Computed values

rutile stannic oxide
functional: r2SCAN meta-GGA
theoretical direct band gap: 1.585 eV
expt.: band gap = 3.5 eV (rutile)